First-principles data

r2SCAN run on Ni3CuAl2 (Cmmm) finished: electronic DOS in a window of about ±0.2 eV centered on the Fermi energy = 0.432 states/eV per atom
r2SCAN run on Sr₂Bi₃ (Immm) finished: electronic DOS in a window of about ±0.2 eV centered on the Fermi energy = 0.464 states/eV per atom, polycrystalline shear modulus in the Voigt-Reuss-Hill approximation = 18.02 GPa, Hill-averaged Young's modulus = 46.61 GPa, ν_H = 0.293, aggregate compressional wave velocity V_P = 2.873 km/s, polycrystalline transverse sound velocity = 1.555 km/s
r2SCAN run on Pd4CuSn (C2/m), (010) surface, 17.2 Å film finished: electronic DOS in a window of about ±0.2 eV centered on the Fermi energy = 0.435 states/eV per atom
r²SCAN+SOC run on MgPd₆Ga₈ (R3̄), (0001) facet, d_slab = 10.3 Å (remark: doubtful) finished: electronic DOS in a window of about ±0.2 eV centered on the Fermi energy = 0.294 states/eV per atom
r2SCAN run on Sc₃Rh₂, film, in (0001) orientation,, thickness ≈ 11 Å, Lu substituted for the outermost Sc finished: electronic DOS in a window of about ±0.2 eV centered on the Fermi energy = 0.752 states/eV per atom
r2SCAN run on Fe₂AlSi (P4/mmm), (110) facet, d_slab = 15.7 Å finished: electronic DOS in a window of about ±0.2 eV centered on the Fermi energy = 0.553 states/eV per atom, spin polarization near the Fermi level = -3.42 %, highest spin moment of any atom = 2.299 μ_B
OFR2 run on Ta3Ni2 (I4/mmm) finished: electronic DOS in a window of about ±0.2 eV centered on the Fermi energy = 0.742 states/eV per atom
PBEsol run on Nb2TiVO8 (Imm2), (100) surface, 10.0 Å film (remark: doubtful: a label or description may not fit the structure that was computed) finished: electronic DOS in a window of about ±0.2 eV centered on the Fermi energy = 0.289 states/eV per atom, spin polarization near the Fermi level = 44.24 %, highest spin moment of any atom = 1.528 μ_B